Computed values

At the r2SCAN with spin–orbit coupling level, Ba2SrFe2O6 (I4/mmm) shows a m_orb(Fe) for M ∥ c of 0.019 μ_B and an orbital magnetic moment of iron with spins along [1 −1 0] of 0.020 μ_B. According to r2SCAN with spin–orbit coupling, Fe2ScB6 (Immm) has an orbital magnetic moment of iron with spins along [0 1 −0.46] of 0.019 μ_B and a local orbital moment on Fe for spin quantisation along the a axis of 0.016 μ_B. According to r2SCAN with spin–orbit coupling, RuZnSbO6 (P4_2nm) has a m_orb(Ru) for M ∥ c of -0.012 μ_B and a local orbital moment on Ru for spin quantisation along the a axis of -0.015 μ_B. At the r2SCAN with spin–orbit coupling level, Fe2Y2Si2B (C2/m) shows an orbital magnetic moment of iron with spins along [0.89 0 1] of 0.041 μ_B and an orbital magnetic moment of iron with spins along [−0.12 0 1] of 0.028 μ_B. According to r2SCAN with spin–orbit coupling, Fe3ScGe2 (P6/mmm) has a m_orb(Fe) for M ∥ c of 0.051 μ_B and a local orbital moment on Fe for spin quantisation along the a axis of 0.054 μ_B. According to r2SCAN with spin–orbit coupling, ZnCo2La (Pmma) has a local orbital moment on La for spin quantisation along the a axis of -0.008 μ_B and an orbital moment μ_L of La for b-axis magnetisation of -0.013 μ_B. At the r2SCAN with spin–orbit coupling level, VMnSe4 (C2/m) shows an orbital magnetic moment of manganese with spins along [0.19 0 1] of 0.027 μ_B and an orbital moment μ_L of Mn for b-axis magnetisation of 0.030 μ_B. At the r2SCAN with spin–orbit coupling level, GaZnCr4C2 (P-6m2) shows a m_orb(Ga) for M ∥ c of -0.002 μ_B and a local orbital moment on Ga for spin quantisation along the a axis of 0.000 μ_B.